At the r2SCAN+rVV10 level, a (12-32)-oriented surface of Zr2Be17 intermetallic [R-3m, No. 166] shows an E_surf of 2.90 J/m². At the r²SCAN level, CaAsP2 [P-1, No. 2] shows a magnetic moment per atom of 0.00 μB per atom. At the r2SCANh level, Co8AlO4(PO4)3F4 [P1] shows an electronic band gap (r2SCANh hybrid meta-GGA) of 1.21 eV. According to r²SCAN, the Ag interstitial (Ag_i) in sodium gallium oxide NaGaO2 [Pbca, No. 61] has a binding energy Eb of one inserted Ag atom of -3.63 eV, a relaxation volume of one Ag interstitial of 20.8 Å³ and a change in total magnetization of the cell upon insertion of one Ag atom of 0.00 μ_B.